## bilayer of α-In2Se3-type In2S3 (fourfold side down) on α-In2Se3-type In2S3 (fourfold side up) midway between AcBbA BcCaB and AcBbA CaAbC stacking, under a vertical pressure of 4 GPa, sites lettered from the bottom, anions in capitals
r2SCAN+rVV10 results
remark: not checked against measurements; a layer's own planes slip at some shifts, so it may keep its form only by symmetry
energy (enthalpy) relative to AcBbA BcCaB stacking: 61.44 meV per unit cell
vertical distance between the nearest atomic planes of adjacent layers: 2.716 Å